DFT results

Task: estimate the hybrid DFT (HSE06) result for a phosphorus-on-bismuth substitution (P_{Bi}) in rhombohedral Bi2Te3 (space group No. 166).
Answer: nearest-neighbor P-Te distance (charge state 0) 2.57 Å and displacement of P from the lattice site in charge state 0 0.28 Å

Task: estimate the hybrid DFT (HSE06) result for a phosphorus-on-antimony substitution (P_{Sb}) in BiSbTe3 (space group No. 10) (an ordered alloy).
Answer: nearest-neighbor P-Te distance (charge state 0) 2.54 Å and displacement of P from the lattice site in charge state 0 0.35 Å